Simulation summary

Pb2ScTaO6 in P4/mmm was studied in DFT-PBE, where its formation energy per atom equals -2.34 eV/atom.
Ba2NI in R-3m, no. 166 was studied in LAK, where its formation energy per atom equals -1.25 eV/atom.
SnSi5C6 in P3m1, no. 156 was studied in PET-OMat-S (machine-learned potential), where its bulk modulus B equals 183 GPa.
Sc2In2AlN5 in R3m (-2.25% uniaxial strain along [0001]) was studied in LAK, where its electron band mass equals 0.53 mₑ.